Calculated properties

Ag2SiSe3 (space group P21/c, #14), [010] axis strained uniaxially by -1.2%
functional: GGA-PBEsol
remark: without LO-TO splitting
highest optical phonon frequency at Γ: 446 1/cm

B2 MgLa (space group Pm-3m, #221)
functional: PET-OMAD-S (machine-learned potential)
remark: without LO-TO splitting
highest optical phonon frequency at Γ: 192 1/cm